Relaxed structures from a DFT study of the bcc Mo(110) / ThSi2-type LaSi2(100) junction

They can include metastable forms and reference structures, such as a clean host or a free molecule. Learned potentials proposed many of the starting structures, and made any amorphous part.

The stack (La30Mo130Si60), relaxed in r2SCAN under constraints:
220
Lattice="13.0601 0 0 -4.4807 13.8725 0 0 0 34" pbc="T T F"
Mo 6.53 0 6.5
Mo 3.846 0.534 6.5
Mo 1.162 1.067 6.5
Mo 11.538 1.601 6.5
Mo 8.855 2.134 6.5
Mo 6.171 2.668 6.5
Mo 3.487 3.201 6.5
Mo 0.803 3.735 6.5
Mo 11.179 4.268 6.5
Mo 8.495 4.802 6.5
Mo 5.811 5.336 6.5
Mo 3.127 5.869 6.5
Mo 0.444 6.403 6.5
Mo -2.24 6.936 6.5
Mo 8.136 7.47 6.5
Mo 5.452 8.003 6.5
Mo 2.768 8.537 6.5
Mo 0.084 9.07 6.5
Mo -2.6 9.604 6.5
Mo 7.776 10.138 6.5
Mo 5.093 10.671 6.5
Mo 2.409 11.205 6.5
Mo -0.275 11.738 6.5
Mo -2.959 12.272 6.5
Mo 7.417 12.805 6.5
Mo 4.733 13.339 6.5
Mo 0 0 8.737
Mo 10.376 0.534 8.737
Mo 7.692 1.067 8.737
Mo 5.008 1.601 8.737
Mo 2.325 2.134 8.737
Mo -0.359 2.668 8.737
Mo 10.017 3.201 8.737
Mo 7.333 3.735 8.737
Mo 4.649 4.268 8.737
Mo 1.965 4.802 8.737
Mo -0.719 5.336 8.737
Mo 9.657 5.869 8.737
Mo 6.974 6.403 8.737
Mo 4.29 6.936 8.737
Mo 1.606 7.47 8.737
Mo -1.078 8.003 8.737
Mo 9.298 8.537 8.737
Mo 6.614 9.07 8.737
Mo 3.93 9.604 8.737
Mo 1.246 10.138 8.737
Mo -1.437 10.671 8.737
Mo 8.939 11.205 8.737
Mo 6.255 11.738 8.737
Mo 3.571 12.272 8.737
Mo 0.887 12.805 8.737
Mo -1.797 13.339 8.737
Mo 6.535 0.003 10.97
Mo 3.848 0.533 10.957
Mo 1.153 1.081 10.973
Mo 11.529 1.61 10.978
Mo 8.851 2.143 10.974
Mo 6.17 2.677 10.973
Mo 3.486 3.204 10.966
Mo 0.798 3.749 10.977
Mo 11.176 4.271 10.994
Mo 8.498 4.806 10.986
Mo 5.813 5.337 10.985
Mo 3.125 5.869 10.985
Mo 0.437 6.404 10.978
Mo -2.234 6.932 10.985
Mo 8.139 7.465 10.983
Mo 5.451 8 10.977
Mo 2.776 8.526 10.988
Mo 0.095 9.063 10.973
Mo -2.595 9.597 10.973
Mo 7.78 10.136 10.967
Mo 5.097 10.661 10.979
Mo 2.418 11.201 10.974
Mo -0.273 11.731 10.969
Mo -2.959 12.272 10.963
Mo 7.411 12.806 10.963
Mo 4.737 13.338 10.969
Mo 13.051 0.008 13.191
Mo 10.338 0.533 13.204
Mo 7.683 1.063 13.187
Mo 4.98 1.6 13.204
Mo 2.296 2.136 13.168
Mo -0.393 2.693 13.224
Mo 9.995 3.21 13.246
Mo 7.303 3.715 13.222
Mo 4.627 4.26 13.217
Mo 1.955 4.818 13.196
Mo 9.656 5.848 13.229
Mo 6.95 6.389 13.206
Mo 4.302 6.909 13.24
Mo 1.623 7.472 13.223
Mo -1.057 8.004 13.223
Mo 9.314 8.537 13.188
Mo 6.633 9.054 13.219
Mo 3.963 9.605 13.213
Mo 1.296 10.126 13.213
Mo -1.407 10.67 13.175
Mo 8.957 11.214 13.182
Mo 6.276 11.738 13.199
Mo 3.59 12.264 13.21
Mo 0.914 12.809 13.192
Mo -1.818 13.354 13.183
Mo -0.739 5.337 13.252
Mo -0.273 11.782 15.256
Mo 3.867 0.521 15.368
Mo 1.097 1.049 15.372
Mo 11.561 1.617 15.354
Mo 6.187 2.679 15.4
Mo 3.448 3.137 15.397
Mo 0.877 3.766 15.38
Mo 8.458 4.802 15.426
Mo 10.805 6.966 15.433
Mo 8.136 7.424 15.408
Mo 2.825 8.509 15.421
Mo -2.583 9.703 15.411
Mo 7.793 10.141 15.4
Mo 5.132 10.684 15.4
Mo -2.934 12.341 15.373
Mo 7.388 12.827 15.354
Mo 4.729 13.344 15.399
Mo 2.048 13.823 15.35
Mo 8.819 2.116 15.454
Mo 5.813 5.331 15.516
Mo 3.123 5.84 15.485
Mo 0.474 6.411 15.475
Mo 5.445 8.002 15.488
Mo 0.105 9.112 15.457
Mo 2.403 11.162 15.451
Mo 11.186 4.284 15.656
Si -0.226 2.789 17.294
Si 9.123 8.739 17.294
Si 4.702 3.732 17.436
Si -1.444 8.464 17.397
Si 6.411 9.389 17.441
Si 9.213 3.528 17.489
Si 9.447 5.998 17.511
Si 1.945 7.112 17.515
Si 1.822 9.581 17.475
Si -0.934 6.02 17.593
Si 6.78 6.919 17.593
Si 4.428 6.122 17.667
La 2.252 1.2 18.145
La -0.303 11.563 18.136
La 10.696 1.003 18.207
La 6.553 1.155 18.156
La 4.156 11.619 18.185
La 8.566 11.599 18.197
La 2.159 4.707 19.768
Si -0.049 2.409 19.881
La 6.438 4.688 19.914
La 10.779 4.592 20.04
La 4.226 8.162 19.987
La -0.094 8.075 20.068
La 8.559 8.081 20.135
Si 1.992 10.358 20.069
Si 6.385 10.379 20.122
Si 4.314 0.013 20.205
Si 13.024 0.056 20.225
Si 4.316 2.376 20.154
Si 8.61 2.352 20.178
Si -2.338 10.401 20.21
Si 1.968 12.71 20.202
Si -2.343 12.764 20.233
Si 6.349 12.715 20.269
Si 4.125 13.857 20.268
Si 4.248 5.828 22.128
Si -0.058 3.456 22.212
Si -0.077 5.792 22.179
Si 8.606 5.8 22.203
Si 2.079 6.901 22.157
Si 6.403 6.907 22.189
Si 10.787 6.9 22.198
La 2.118 1.209 22.317
La 6.448 1.168 22.332
La 10.835 1.197 22.306
Si 4.287 3.497 22.269
Si 8.606 3.474 22.291
Si -2.308 9.248 22.306
Si 2.041 9.253 22.266
Si 6.387 9.251 22.287
La 4.186 11.541 22.327
La -0.149 11.556 22.318
La 8.544 11.576 22.336
Si -0.074 2.344 24.402
Si 4.279 2.344 24.402
Si 8.632 2.344 24.402
La 2.087 4.637 24.402
La 6.441 4.637 24.402
La 10.794 4.637 24.402
La -0.128 8.105 24.402
La 4.225 8.105 24.402
La 8.579 8.105 24.402
Si -2.32 10.397 24.402
Si 2.034 10.397 24.402
Si 6.387 10.397 24.402
Si -2.345 12.748 24.402
Si 2.008 12.748 24.402
Si 6.362 12.748 24.402
Si -0.176 13.866 24.402
Si 4.177 13.866 24.402
Si 8.53 13.866 24.402
La 2.112 1.168 26.578
La 6.466 1.168 26.578
La 10.819 1.168 26.578
Si -0.079 3.461 26.578
Si 4.274 3.461 26.578
Si 8.627 3.461 26.578
Si -0.105 5.812 26.578
Si 4.249 5.812 26.578
Si 8.602 5.812 26.578
Si 2.064 6.929 26.578
Si 6.417 6.929 26.578
Si 10.771 6.929 26.578
Si -2.315 9.28 26.578
Si 2.039 9.28 26.578
Si 6.392 9.28 26.578
La -0.153 11.573 26.578
La 4.2 11.573 26.578
La 8.554 11.573 26.578

The stack (La31Mo129Si62), relaxed in r2SCAN under constraints:
222
Lattice="13.0601 0 0 -4.4807 13.8725 0 0 0 34" pbc="T T F"
Mo 6.53 0 6.5
Mo 3.846 0.534 6.5
Mo 1.162 1.067 6.5
Mo 11.538 1.601 6.5
Mo 8.855 2.134 6.5
Mo 6.171 2.668 6.5
Mo 3.487 3.201 6.5
Mo 0.803 3.735 6.5
Mo 11.179 4.268 6.5
Mo 8.495 4.802 6.5
Mo 5.811 5.336 6.5
Mo 3.127 5.869 6.5
Mo 0.444 6.403 6.5
Mo -2.24 6.936 6.5
Mo 8.136 7.47 6.5
Mo 5.452 8.003 6.5
Mo 2.768 8.537 6.5
Mo 0.084 9.07 6.5
Mo -2.6 9.604 6.5
Mo 7.776 10.138 6.5
Mo 5.093 10.671 6.5
Mo 2.409 11.205 6.5
Mo -0.275 11.738 6.5
Mo -2.959 12.272 6.5
Mo 7.417 12.805 6.5
Mo 4.733 13.339 6.5
Mo 0 0 8.737
Mo 10.376 0.534 8.737
Mo 7.692 1.067 8.737
Mo 5.008 1.601 8.737
Mo 2.325 2.134 8.737
Mo -0.359 2.668 8.737
Mo 10.017 3.201 8.737
Mo 7.333 3.735 8.737
Mo 4.649 4.268 8.737
Mo 1.965 4.802 8.737
Mo -0.719 5.336 8.737
Mo 9.657 5.869 8.737
Mo 6.974 6.403 8.737
Mo 4.29 6.936 8.737
Mo 1.606 7.47 8.737
Mo -1.078 8.003 8.737
Mo 9.298 8.537 8.737
Mo 6.614 9.07 8.737
Mo 3.93 9.604 8.737
Mo 1.246 10.138 8.737
Mo -1.437 10.671 8.737
Mo 8.939 11.205 8.737
Mo 6.255 11.738 8.737
Mo 3.571 12.272 8.737
Mo 0.887 12.805 8.737
Mo -1.797 13.339 8.737
Mo 3.85 0.54 10.968
Mo 1.154 1.076 10.966
Mo 11.53 1.599 10.965
Mo 8.858 2.128 10.954
Mo 6.19 2.674 10.976
Mo 3.492 3.201 10.977
Mo 0.807 3.742 10.97
Mo 11.173 4.278 10.966
Mo 8.485 4.816 10.973
Mo 5.804 5.34 10.976
Mo 3.127 5.862 10.979
Mo 0.437 6.412 10.974
Mo 10.804 6.944 10.991
Mo 8.132 7.474 10.978
Mo 5.463 7.992 10.991
Mo 2.77 8.528 10.977
Mo 0.075 9.068 10.979
Mo -2.606 9.599 10.988
Mo 7.779 10.137 10.987
Mo 5.097 10.658 10.984
Mo 2.414 11.19 10.967
Mo -0.274 11.735 10.961
Mo -2.957 12.274 10.978
Mo 7.423 12.796 10.967
Mo 4.74 13.327 10.981
Mo 2.061 13.862 10.977
Mo 0.014 0.028 13.209
Mo 10.392 0.515 13.172
Mo 7.72 1.059 13.236
Mo 5.028 1.591 13.183
Mo 2.318 2.148 13.21
Mo -0.37 2.685 13.175
Mo 9.97 3.214 13.177
Mo 7.352 3.768 13.198
Mo 4.65 4.251 13.225
Mo 1.96 4.793 13.19
Mo -0.755 5.339 13.182
Mo 9.632 5.894 13.23
Mo 6.968 6.384 13.249
Mo 4.274 6.915 13.226
Mo 1.598 7.464 13.195
Mo 9.295 8.539 13.235
Mo 6.63 9.055 13.226
Mo 3.945 9.585 13.197
Mo 1.241 10.121 13.177
Mo -1.421 10.69 13.21
Mo 8.949 11.207 13.22
Mo 6.286 11.727 13.237
Mo 3.601 12.257 13.218
Mo 0.937 12.81 13.173
Mo -1.804 13.347 13.155
Mo -1.089 8.022 13.251
Mo 3.853 0.529 15.267
Mo 11.454 1.601 15.339
Mo 8.849 2.106 15.349
Mo 6.32 2.75 15.333
Mo 11.1 4.345 15.269
Mo 2.399 11.184 15.347
Mo -0.288 11.767 15.342
Mo 1.122 1.112 15.4
Mo 0.773 3.73 15.362
Mo 5.852 5.358 15.447
Mo 3.122 5.783 15.443
Mo 0.433 6.368 15.386
Mo 2.743 8.524 15.424
Mo 5.082 10.614 15.444
Mo -2.964 12.364 15.431
Mo 7.409 12.82 15.425
Mo 3.502 3.156 15.459
Mo 8.176 7.425 15.469
Mo 5.452 8.006 15.459
Mo 0.055 9.057 15.497
Mo -2.61 9.626 15.455
Mo 7.788 10.088 15.534
Mo 4.745 13.364 15.479
Mo 2.033 13.812 15.463
Mo 10.776 6.971 15.557
Si 5.147 1.583 17.07
Si -0.815 3.027 17.192
Si -0.987 5.53 17.316
Si 3.741 11.938 17.329
Si 6.779 6.649 17.438
Si 4.223 6.761 17.424
Si 1.483 7.468 17.376
Si -1.643 11.107 17.366
Si 6.28 11.731 17.404
Si 9.167 8.63 17.503
Si 8.916 11.48 17.455
Si 6.514 9.168 17.624
Si 3.974 9.265 17.568
Si -1.366 8.614 17.693
La 9.201 4.393 17.797
La 1.205 10.593 18.053
La 1.669 4.403 18.304
La 3.043 0.224 18.419
La 12.027 0.415 18.449
La 7.679 0.73 18.46
La 5.407 4.11 18.532
Si -1.061 5.322 19.752
Si 12.064 3 20.273
La 5.416 7.558 20.278
La 7.581 11.019 20.296
Si 1.142 1.806 20.429
Si 9.89 1.899 20.36
La 9.89 7.49 20.399
Si 0.997 13.237 20.392
Si 3.324 2.84 20.498
Si 7.66 2.96 20.484
Si 7.644 5.303 20.493
La 3.377 11.124 20.539
Si 5.401 13.414 20.538
Si 5.476 1.739 20.593
La 1.063 7.479 20.564
La -1.237 10.996 20.6
Si -3.384 13.319 20.61
Si 3.339 5.226 20.65
Si 7.6 8.732 22.478
Si 3.28 8.763 22.533
Si 9.751 9.802 22.541
Si 5.454 9.864 22.525
La 7.69 0.648 22.638
La 12.031 0.71 22.618
La 1.122 4.089 22.618
La 9.848 4.109 22.597
Si -1.063 6.348 22.584
Si 7.65 6.404 22.626
Si -1.105 8.702 22.607
Si 1.075 9.841 22.551
Si 1.053 12.197 22.603
Si 5.444 12.222 22.642
La 3.315 0.609 22.657
La 5.489 4.089 22.674
Si 3.282 6.429 22.676
Si -3.354 12.163 22.681
Si 1.144 1.814 24.74
Si 5.497 1.814 24.74
Si 9.851 1.814 24.74
Si 3.313 2.931 24.74
Si 7.666 2.931 24.74
Si 12.02 2.931 24.74
Si -1.066 5.282 24.74
Si 3.288 5.282 24.74
Si 7.641 5.282 24.74
La 1.096 7.575 24.74
La 5.449 7.575 24.74
La 9.803 7.575 24.74
La -1.12 11.043 24.74
La 3.234 11.043 24.74
La 7.587 11.043 24.74
Si -3.311 13.335 24.74
Si 1.042 13.335 24.74
Si 5.395 13.335 24.74
La 3.336 0.639 26.916
La 7.69 0.639 26.916
La 12.043 0.639 26.916
La 1.121 4.106 26.916
La 5.474 4.106 26.916
La 9.827 4.106 26.916
Si -1.071 6.399 26.916
Si 3.282 6.399 26.916
Si 7.636 6.399 26.916
Si -1.096 8.75 26.916
Si 3.257 8.75 26.916
Si 7.61 8.75 26.916
Si 1.072 9.867 26.916
Si 5.426 9.867 26.916
Si 9.779 9.867 26.916
Si -3.306 12.218 26.916
Si 1.047 12.218 26.916
Si 5.401 12.218 26.916

The stack (La30Mo129Si60), relaxed in r2SCAN under constraints:
219
Lattice="13.0601 0 0 -4.4807 13.8725 0 0 0 34" pbc="T T F"
Mo 6.53 0 6.5
Mo 3.846 0.534 6.5
Mo 1.162 1.067 6.5
Mo 11.538 1.601 6.5
Mo 8.855 2.134 6.5
Mo 6.171 2.668 6.5
Mo 3.487 3.201 6.5
Mo 0.803 3.735 6.5
Mo 11.179 4.268 6.5
Mo 8.495 4.802 6.5
Mo 5.811 5.336 6.5
Mo 3.127 5.869 6.5
Mo 0.444 6.403 6.5
Mo -2.24 6.936 6.5
Mo 8.136 7.47 6.5
Mo 5.452 8.003 6.5
Mo 2.768 8.537 6.5
Mo 0.084 9.07 6.5
Mo -2.6 9.604 6.5
Mo 7.776 10.138 6.5
Mo 5.093 10.671 6.5
Mo 2.409 11.205 6.5
Mo -0.275 11.738 6.5
Mo -2.959 12.272 6.5
Mo 7.417 12.805 6.5
Mo 4.733 13.339 6.5
Mo 0 0 8.737
Mo 10.376 0.534 8.737
Mo 7.692 1.067 8.737
Mo 5.008 1.601 8.737
Mo 2.325 2.134 8.737
Mo -0.359 2.668 8.737
Mo 10.017 3.201 8.737
Mo 7.333 3.735 8.737
Mo 4.649 4.268 8.737
Mo 1.965 4.802 8.737
Mo -0.719 5.336 8.737
Mo 9.657 5.869 8.737
Mo 6.974 6.403 8.737
Mo 4.29 6.936 8.737
Mo 1.606 7.47 8.737
Mo -1.078 8.003 8.737
Mo 9.298 8.537 8.737
Mo 6.614 9.07 8.737
Mo 3.93 9.604 8.737
Mo 1.246 10.138 8.737
Mo -1.437 10.671 8.737
Mo 8.939 11.205 8.737
Mo 6.255 11.738 8.737
Mo 3.571 12.272 8.737
Mo 0.887 12.805 8.737
Mo -1.797 13.339 8.737
Mo 2.043 13.869 10.947
Mo 3.839 0.526 10.958
Mo 1.156 1.06 10.971
Mo 11.549 1.593 10.955
Mo 8.857 2.133 10.964
Mo 6.162 2.678 10.96
Mo 3.477 3.203 10.969
Mo 0.8 3.744 10.969
Mo 11.178 4.273 10.962
Mo 8.485 4.815 10.966
Mo 5.796 5.351 10.981
Mo 3.122 5.883 10.986
Mo 0.448 6.406 10.973
Mo 10.812 6.944 10.98
Mo 8.121 7.477 10.993
Mo 5.459 8.009 10.992
Mo 2.778 8.541 10.985
Mo 0.085 9.064 10.982
Mo -2.614 9.605 10.998
Mo 7.778 10.133 10.998
Mo 5.111 10.665 11.001
Mo 2.415 11.202 10.961
Mo -0.274 11.722 10.966
Mo -2.962 12.262 10.975
Mo 7.427 12.785 10.982
Mo 4.745 13.328 10.965
Mo 7.702 1.064 13.149
Mo 10 3.189 13.141
Mo 10.41 0.495 13.203
Mo 4.98 1.594 13.181
Mo 2.317 2.136 13.174
Mo -0.376 2.654 13.18
Mo 7.283 3.743 13.173
Mo 4.607 4.301 13.224
Mo 1.938 4.801 13.205
Mo -0.733 5.345 13.203
Mo 9.637 5.871 13.19
Mo 4.276 6.943 13.243
Mo 1.604 7.489 13.249
Mo -1.056 8.004 13.202
Mo 9.293 8.55 13.237
Mo 3.933 9.607 13.212
Mo 1.271 10.13 13.214
Mo -1.42 10.678 13.201
Mo 3.596 12.276 13.166
Mo 0.905 12.803 13.173
Mo -1.786 13.331 13.17
Mo -4.46 13.845 13.242
Mo 6.944 6.409 13.25
Mo 6.636 9.091 13.276
Mo 8.938 11.208 13.308
Mo 6.307 11.727 13.264
Mo 6.176 2.65 15.235
Mo 6.513 0.018 15.338
Mo 3.858 0.577 15.349
Mo 1.181 0.999 15.328
Mo 11.622 1.613 15.298
Mo 8.819 2.057 15.292
Mo -0.265 11.74 15.329
Mo 4.735 13.385 15.315
Mo 3.469 3.211 15.429
Mo 0.816 3.733 15.366
Mo 11.189 4.183 15.371
Mo 8.489 4.671 15.363
Mo 3.063 5.881 15.421
Mo 10.806 6.966 15.393
Mo 5.392 8.042 15.432
Mo -2.537 9.594 15.432
Mo 2.425 11.24 15.369
Mo -2.908 12.22 15.442
Mo 0.433 6.388 15.514
Mo 8.12 7.453 15.497
Mo 2.783 8.57 15.531
Mo 0.052 9.069 15.453
Mo 5.079 10.801 15.454
Mo 5.798 5.331 15.584
Mo 7.754 10.063 15.666
Si 9.961 5.519 17.227
Si -0.495 4.709 17.448
Si 1.213 10.396 17.373
Si 3.93 4.625 17.491
Si 4.119 7.075 17.471
Si 9.601 8.302 17.513
Si -3.454 10.798 17.485
Si 7.562 5.487 17.556
Si -0.971 7.13 17.637
Si 6.637 7.826 17.622
Si 1.362 7.98 17.577
La 7.6 13.022 17.624
Si 5.92 10.25 17.711
La 1.531 2.359 18.048
La 5.877 2.38 18.035
La -0.88 12.835 18.047
La 10.091 2.528 18.087
La 3.486 12.717 18.054
La 3.507 9.278 19.746
La 1.367 5.86 19.838
La -0.83 9.362 19.831
Si -3.094 11.62 19.886
Si 5.706 11.599 19.9
Si 1.394 0.086 20.031
Si 12.296 1.224 20.013
Si -0.75 3.577 19.99
Si 3.616 3.62 19.972
La 5.761 5.861 19.963
La 7.894 9.384 19.959
Si 1.332 11.608 20.019
Si 5.818 0.096 20.083
Si 10.15 0.087 20.052
Si 7.983 1.224 20.095
Si 3.653 1.251 20.071
Si 7.961 3.588 20.073
La 10.119 5.943 20.1
Si 3.542 7.075 22.04
Si 1.373 8.158 22.023
Si -0.748 4.731 22.15
Si 3.564 4.725 22.14
Si -0.779 7.088 22.082
Si 7.908 7.09 22.106
Si 5.707 8.169 22.076
Si 10.09 8.21 22.128
Si -2.988 10.541 22.114
Si 1.341 10.489 22.143
Si 5.686 10.505 22.103
La 1.415 2.396 22.166
La 5.775 2.422 22.182
La 10.145 2.412 22.198
Si 7.937 4.739 22.18
La -0.839 12.817 22.18
La 3.511 12.789 22.187
La 7.845 12.803 22.153
Si 1.445 0.118 24.267
Si 5.798 0.118 24.267
Si 10.152 0.118 24.267
Si 3.614 1.235 24.267
Si 7.967 1.235 24.267
Si 12.321 1.235 24.267
Si -0.765 3.586 24.267
Si 3.589 3.586 24.267
Si 7.942 3.586 24.267
La 1.397 5.879 24.267
La 5.75 5.879 24.267
La 10.104 5.879 24.267
La -0.819 9.347 24.267
La 3.535 9.347 24.267
La 7.888 9.347 24.267
Si -3.01 11.639 24.267
Si 1.343 11.639 24.267
Si 5.696 11.639 24.267
La 1.422 2.41 26.443
La 5.775 2.41 26.443
La 10.128 2.41 26.443
Si -0.77 4.703 26.443
Si 3.583 4.703 26.443
Si 7.937 4.703 26.443
Si -0.795 7.054 26.443
Si 3.558 7.054 26.443
Si 7.911 7.054 26.443
Si 1.374 8.171 26.443
Si 5.727 8.171 26.443
Si 10.08 8.171 26.443
Si -3.005 10.523 26.443
Si 1.348 10.523 26.443
Si 5.702 10.523 26.443
La -0.843 12.815 26.443
La 3.51 12.815 26.443
La 7.863 12.815 26.443

The stack (La31Mo130Si62, net moment 3 μB), relaxed in r2SCAN under constraints:
223
Lattice="13.0601 0 0 -4.4807 13.8725 0 0 0 34" pbc="T T F"
Mo 6.53 0 6.5
Mo 3.846 0.534 6.5
Mo 1.162 1.067 6.5
Mo 11.538 1.601 6.5
Mo 8.855 2.134 6.5
Mo 6.171 2.668 6.5
Mo 3.487 3.201 6.5
Mo 0.803 3.735 6.5
Mo 11.179 4.268 6.5
Mo 8.495 4.802 6.5
Mo 5.811 5.336 6.5
Mo 3.127 5.869 6.5
Mo 0.444 6.403 6.5
Mo -2.24 6.936 6.5
Mo 8.136 7.47 6.5
Mo 5.452 8.003 6.5
Mo 2.768 8.537 6.5
Mo 0.084 9.07 6.5
Mo -2.6 9.604 6.5
Mo 7.776 10.138 6.5
Mo 5.093 10.671 6.5
Mo 2.409 11.205 6.5
Mo -0.275 11.738 6.5
Mo -2.959 12.272 6.5
Mo 7.417 12.805 6.5
Mo 4.733 13.339 6.5
Mo 0 0 8.737
Mo 10.376 0.534 8.737
Mo 7.692 1.067 8.737
Mo 5.008 1.601 8.737
Mo 2.325 2.134 8.737
Mo -0.359 2.668 8.737
Mo 10.017 3.201 8.737
Mo 7.333 3.735 8.737
Mo 4.649 4.268 8.737
Mo 1.965 4.802 8.737
Mo -0.719 5.336 8.737
Mo 9.657 5.869 8.737
Mo 6.974 6.403 8.737
Mo 4.29 6.936 8.737
Mo 1.606 7.47 8.737
Mo -1.078 8.003 8.737
Mo 9.298 8.537 8.737
Mo 6.614 9.07 8.737
Mo 3.93 9.604 8.737
Mo 1.246 10.138 8.737
Mo -1.437 10.671 8.737
Mo 8.939 11.205 8.737
Mo 6.255 11.738 8.737
Mo 3.571 12.272 8.737
Mo 0.887 12.805 8.737
Mo -1.797 13.339 8.737
Mo 3.844 0.532 10.966
Mo 1.155 1.074 10.967
Mo 11.531 1.594 10.967
Mo 8.856 2.133 10.965
Mo 6.182 2.669 10.967
Mo 3.489 3.198 10.97
Mo 0.799 3.742 10.971
Mo 11.168 4.279 10.976
Mo 8.491 4.812 10.979
Mo 5.807 5.339 10.973
Mo 3.123 5.864 10.974
Mo 0.431 6.412 10.979
Mo 10.808 6.945 10.989
Mo 8.139 7.473 10.984
Mo 5.455 7.997 10.975
Mo 2.768 8.529 10.975
Mo 0.076 9.07 10.983
Mo -2.601 9.598 10.993
Mo 7.779 10.135 10.989
Mo 5.099 10.659 10.984
Mo 2.414 11.191 10.969
Mo -0.274 11.733 10.964
Mo -2.958 12.271 10.979
Mo 7.425 12.797 10.97
Mo 4.741 13.329 10.98
Mo 2.059 13.86 10.974
Mo 0.019 0.023 13.215
Mo 10.381 0.512 13.193
Mo 7.719 1.053 13.228
Mo 5.028 1.592 13.174
Mo 2.316 2.142 13.203
Mo -0.374 2.679 13.174
Mo 9.983 3.193 13.196
Mo 7.348 3.761 13.189
Mo 4.631 4.249 13.205
Mo 1.958 4.802 13.179
Mo -0.768 5.34 13.196
Mo 9.638 5.889 13.235
Mo 6.945 6.413 13.217
Mo 4.275 6.925 13.215
Mo 1.591 7.469 13.195
Mo 9.302 8.539 13.241
Mo 6.634 9.057 13.227
Mo 3.949 9.588 13.194
Mo 1.241 10.121 13.179
Mo -1.416 10.683 13.216
Mo 8.956 11.212 13.222
Mo 6.286 11.731 13.232
Mo 3.598 12.255 13.22
Mo 0.934 12.81 13.177
Mo -1.8 13.347 13.16
Mo -1.095 8.006 13.274
Mo 3.832 0.528 15.277
Mo 11.456 1.567 15.347
Mo 6.266 2.701 15.32
Mo 0.807 3.745 15.331
Mo -0.268 11.767 15.346
Mo 1.13 1.106 15.43
Mo 8.839 2.124 15.407
Mo 3.509 3.164 15.443
Mo 11.118 4.291 15.353
Mo 8.453 4.796 15.448
Mo 5.81 5.34 15.407
Mo 3.116 5.806 15.443
Mo 0.451 6.364 15.406
Mo 2.738 8.537 15.406
Mo 5.085 10.608 15.429
Mo 2.406 11.182 15.365
Mo -2.945 12.358 15.445
Mo 7.412 12.796 15.434
Mo 8.194 7.471 15.495
Mo 5.449 7.988 15.482
Mo 0.066 9.063 15.521
Mo -2.606 9.62 15.453
Mo 7.774 10.122 15.513
Mo 4.747 13.342 15.498
Mo 2.041 13.805 15.455
Mo -2.245 6.953 15.628
Si 5.168 1.523 17.086
Si -0.592 2.861 17.152
Si -0.843 5.42 17.347
Si 6.988 6.417 17.41
Si 4.378 6.589 17.436
Si 1.636 7.382 17.39
Si -1.558 11.01 17.355
Si 6.335 11.638 17.419
Si 3.813 11.832 17.356
Si 8.977 11.422 17.456
Si 9.214 8.742 17.553
Si 6.631 9.017 17.596
Si 4.041 9.099 17.576
Si -1.291 8.503 17.687
La 1.278 10.477 18.077
La 1.808 4.288 18.321
La 3.139 0.065 18.446
La 9.774 3.886 18.355
La 12.119 0.299 18.498
La 7.731 0.602 18.496
La 5.638 3.981 18.573
Si -0.864 5.189 19.89
La 5.56 7.39 20.283
La 7.706 10.847 20.292
Si 1.248 1.666 20.442
La 10.015 7.356 20.391
Si 1.109 13.076 20.427
Si 9.996 1.69 20.498
Si 3.448 2.698 20.521
Si -0.896 2.857 20.471
Si 5.59 1.579 20.631
Si 7.766 2.774 20.607
Si 7.806 5.128 20.571
La 1.226 7.345 20.597
La -1.118 10.845 20.631
La 3.487 10.952 20.558
Si -3.278 13.17 20.647
Si 5.514 13.216 20.581
Si 3.493 5.075 20.673
Si 7.732 8.57 22.495
Si 5.585 9.695 22.546
Si -0.935 6.188 22.603
Si -0.98 8.539 22.63
Si 3.413 8.598 22.569
Si 9.877 9.64 22.572
Si 1.2 9.679 22.594
Si 1.168 12.032 22.639
La 3.433 0.451 22.685
La 7.805 0.465 22.695
La 12.155 0.527 22.675
La 1.255 3.936 22.652
La 5.616 3.927 22.718
La 9.978 3.948 22.672
Si 7.775 6.247 22.676
Si 3.419 6.265 22.712
Si -3.228 12 22.714
Si 5.561 12.048 22.682
Si 1.271 1.647 24.783
Si 5.625 1.647 24.783
Si 9.978 1.647 24.783
Si 3.44 2.764 24.783
Si 7.794 2.764 24.783
Si 12.147 2.764 24.783
Si -0.938 5.115 24.783
Si 3.415 5.115 24.783
Si 7.768 5.115 24.783
La 1.223 7.408 24.783
La 5.577 7.408 24.783
La 9.93 7.408 24.783
La -0.992 10.876 24.783
La 3.361 10.876 24.783
La 7.714 10.876 24.783
Si -3.184 13.168 24.783
Si 1.169 13.168 24.783
Si 5.523 13.168 24.783
La 3.464 0.472 26.959
La 7.817 0.472 26.959
La 12.17 0.472 26.959
La 1.248 3.939 26.959
La 5.601 3.939 26.959
La 9.955 3.939 26.959
Si -0.944 6.232 26.959
Si 3.41 6.232 26.959
Si 7.763 6.232 26.959
Si -0.969 8.583 26.959
Si 3.385 8.583 26.959
Si 7.738 8.583 26.959
Si 1.2 9.7 26.959
Si 5.553 9.7 26.959
Si 9.907 9.7 26.959
Si -3.179 12.051 26.959
Si 1.175 12.051 26.959
Si 5.528 12.051 26.959
